DFT results

According to BEEF-vdW, Y₂ZrC₂N in C2/m has a formation energy of -0.8 eV per atom.

At the LDA level, ordered ZrS₀.₅Se₁.₅ in C2/m (remark: doubtful: it includes the strain energy of another functional's geometry) shows a formation energy of -1.5 eV per atom.